Formula  Space group  System  Functional  Remark  E$_b$ of interstitial B to the vacancy (no ZPE, E$_b$ > 0 for attraction) [eV]  Interstitial B–vacancy binding energy including zero-point energy (positive = attractive) [eV]
Pd2Si  P-62m  B trapped at a vacancy of Pd, the lowest of the inequivalent Pd sites, B next to 2 Si and 4 Pd  DFT (r2SCAN)  not checked against measurements; a site further from the vacancy may bind it more  -0.05  -0.05